Simulation summary

## CoCuMn2Se4 (P-42m)
r2SCAN results
remark: doubtful: it relaxed to a cell whose proportions differ from the given one's by over 8%
ΔH_f: -0.49 eV/atom

## Cd2Hg2SeTe3 (P3m1)
WC results
remark: doubtful: it includes the strain energy of another functional's geometry
ΔH_f: -0.25 eV/atom

## Ta5Fe (P4/mmm)
EAM (force field) results
lowest optical phonon frequency at Γ (imaginary shown as negative): 66.28 cm⁻¹

## BaCa3S4 (P4/mmm)
SevenNet-l3i5 (machine-learned potential) results
bulk elastic modulus: 49 GPa

## CN (Pnnm), at p = 4 GPa
HSE06 results
mean atomic volume: 6.0 Å^3/atom

## Br3In2Na (Immm)
HSE06 results
calculated direct band gap: 2.534 eV

## Pt7Zr (Fm-3m)
WC results
near-Fermi-level density of states (DOS, window half-width ≈ 0.2 eV): 1.029 states/eV per atom

## LaTeSe2O (P4/nmm), +1.5% biaxial strain in the (001) plane
r2SCAN results
near-Fermi-level density of states (DOS, window half-width ≈ 0.2 eV): 0.164 states/eV per atom
⟨σ_∥⟩ (tension positive): 2.452 GPa

## CoNi2PtSi4 (I4mm), ordering with I4mm symmetry, 20% of pairs unlike
r2SCAN results
crystallographic density D_x: 8.365 g cm⁻³
mean NN distance: 2.310 Å

## Ba2NbO6Tl (I4/m)
PBEsol results
mean atomic volume: 14.7 Å^3/atom

## Ba2NiAg3Si2 (P3m1)
MACE-MPA-0 (machine-learned potential) results
arithmetic mean of the Voigt and Reuss shear moduli: 19.86 GPa
E_Hill: 52.55 GPa
second-order elastic constant C11: 97.82 GPa
second-order elastic constant C12: 50.80 GPa
second-order elastic constant C13: 26.55 GPa
second-order elastic constant C33: 63.23 GPa

## GeSb3 (R-3m)
SCAN+rVV10 results
mean atomic volume: 27.0 Å^3/atom

## Mo5Ta3 (R32)
r2SCAN results
crystallographic density D_x: 12.65 g cm⁻³
mean NN distance: 2.632 Å
lattice constant a: 7.238 Å
lattice constant c: 8.877 Å
average distance from the Mo site to its first coordination shell: 2.935 Å

## BaIrO4Sr (Cmcm)
PBEsol results
ΔH_f: -2.00 eV/atom

## Fe7Ni (Cmmm), (001) biaxial strain, ε = +2.4%
vdW-DF-C09 results
near-Fermi-level density of states (DOS, window half-width ≈ 0.2 eV): 1.006 states/eV per atom
degree of spin polarisation around E_F: 15.32 %
maximum site-projected spin moment: 2.424 μ_B

## ClH3Pb2 (P-3m1)
HSE06+BSE results
E_b^exc of the direct-exciton ground state: 0.200 eV

## GeMgNa2S4 (I-42m)
BLYP+D3 results
bulk elastic modulus: 32 GPa

## tetragonal BMo2 (I4/mcm), +1% axial strain along [001] at fixed cross-section
r2SCAN results
near-Fermi-level density of states (DOS, window half-width ≈ 0.2 eV): 0.642 states/eV per atom
energy relative to the unstrained structure: 1.819 meV per atom
tension-positive uniaxial stress: 4.723 GPa

## AlMg2N4Sb (Pmn2_1), uniaxial [001] strain of +0.75%
HSE06 results
lattice constant a: 6.475 Å
b-axis length: 5.826 Å
lattice constant c: 5.316 Å
crystallographic density D_x: 4.197 g cm⁻³
mean NN distance: 1.948 Å
minimum first-shell coordination distance d_min of Mg: 2.060 Å

## C3LuY3 (Cc)
r2SCAN results
mean atomic volume: 17.0 Å^3/atom

## Co4Ni3Pt3 (P3m1)
vdW-DF2 results
magnetic moment: 1.00 μ_B/atom

## C34H42N6NiS4 (P-1), at p = 1.5 GPa
rVV10 results
remark: doubtful: the cell isn't fully relaxed
lowest optical phonon frequency at Γ (imaginary shown as negative): 36.40 cm⁻¹

## NaCuHgSiS4 (I-4)
PBEsol results
CBM effective mass: 0.18 mₑ

## AgO5Te2 (C2/c), same cell size and shape as AgSe2O5
r2SCAN+D3(BJ) results
near-Fermi-level density of states (DOS, window half-width ≈ 0.4 eV): 0.231 states/eV per atom